We ran DD-PBE0 on HSE06 geometries on chromium on the aluminum site in alpha-Al₂O₃ [R3̄c] (charge 0, spin 3/2, about C3 symmetry, nucleus: Al with 6 O at 1.85 to 1.98 Å, 3.53 Å from the atom with the most spin, mean of 3 alike) and found that its quadrupole coupling eQVzz/h of ²⁷Al is 2.27 MHz and its net spin on the atom (in its Voronoi cell) is 0.002 electrons.